Hf(NMe2)4 adsorbed on TiN(111), with a full layer of F in the places of the next N, coverage 1.08 per nm², intact by r²SCAN+rVV10 (remark: an idealized termination) -> shortest nonbonded H···Ti distance between adsorbate H and surface Ti 3.30 Å, largest change in Hf-N bond length on adsorption 0.013 Å